| crystal | system | functional | remark | energy released on adsorbing a free atom from vacuum (positive if exothermic) [eV] |
|---|---|---|---|---|
| a single Nb adatom on β-Si3N4(10-10) with 4.5 NH2 and 4.5 NH per nm² | unreacted with the surface | HSE06+D3(BJ)//r2SCAN+rVV10 | the same calculation in r2SCAN+rVV10 missed its lab check; rests on an intact structure that is metastable against reacting with the surface | 1.81 |